Computed values

formula	symmetry	theory	reflectance (450 nm) [%]	reflectance (550 nm) [%]	reflectance (633 nm) [%]	reflectance (650 nm) [%]
Y3Ru2Pt	P4/mmm	r2SCAN	43	45	57	58
Rh3Pd2	R-3m	r2SCAN	75	80	81	81